Calculated properties

Formula & Symmetry & Case & Functional & Remark & Result \\
\hline
RuPtNi$_{6}$ & Pmm2 & - & r2SCAN & doubtful: it includes the strain energy of another functional's geometry & formation enthalpy 0.04 eV per atom \\
NaLiSe & F-43m & - & PBE & - & softest optical mode frequency at q = 0 (negative if unstable) 186.3 cm⁻¹; mean electronic dielectric constant ε$_{∞}$ 4.064 \\
TiSi2O6 & C2 & +1% biaxial strain in the (100) plane & HSE06+D3(BJ)-ATM & - & theoretical minimum vertical band gap 6.136 eV \\
ordered In$_{0.5}$Ga$_{0.5}$Sb & P3m1 & - & PBE & - & atomic volume 33.7 Å³/atom \\